DFT results

- atomic Ni adlayer on Al/Ni-terminated NiAl(110), 0.94 nm² cell: optB88-vdW//rev-vdW-DF2 (remark: not checked against measurements; lies above a mixture of thinner and denser layers in rev-vdW-DF2) mean energy of formation per adsorbate from Ni(s) at 4.3 per nm² 0.62 eV, mean energy of formation per adsorbate from Ni(s) at 8.5 per nm² 0.42 eV, mean energy of formation per adsorbate from Ni(s) at 12.8 per nm² 0.31 eV
- elementary step CHNC* + * → HCN* + C* on Mo(111): harmonic transition-state theory on rev-vdW-DF2 (remark: this method missed its lab check on barriers) log10(k_f/s⁻¹) at 200 °C 2.9, log10(k_f/s⁻¹) at 300 °C 4.6, log10(k_f/s⁻¹) at 400 °C 5.9, log10(k_rev/s⁻¹) at 300 °C, per site at unit coverages -1.4